Formula	Symmetry	System	Method	Result
GaP	F-43m	Si on Ga's site at the perfect screw dislocation, Burgers vector 1/2⟨110⟩, line along ⟨110⟩, core structure: glide set, reconstructed with a double period, one defect per 15.4 Å of line	r²SCAN	nearest-neighbor distance of Si at the dislocation core, charge state +1 2.25 Å; Löwdin charge on Si at the dislocation core in charge state +1 0.47 e; separation between the most favourable binding site and the centre of the dislocation core in charge state +1 4.4 Å; excess Voronoi volume of its most stable site in the clean dislocation core, for charge state +1 -3.0 %
SiC	#186	Si_C at a 90° C-core Shockley partial on the (0001) basal plane, 4H polytype, Burgers vector 1/3⟨1-100⟩, line along ⟨11-20⟩, glide plane (0001), core structure: glide set, with the single-period reconstruction, one defect per 12.3 Å of line	r²SCAN	shortest interatomic distance from Si in the bulk crystal (charge state 0) 2.15 Å; Löwdin atomic charge on Si in the bulk (q = 0) -0.21 e; relaxation volume in the bulk, charge state 0 15.7 Å3